Simulation summary

GGA-PBEsol run on D022 Al3V, (001) in-plane biaxial strain of +2.4% (remark: without LO-TO splitting) finished: maximum zone-center phonon frequency (no LO-TO splitting) = 355 cm⁻¹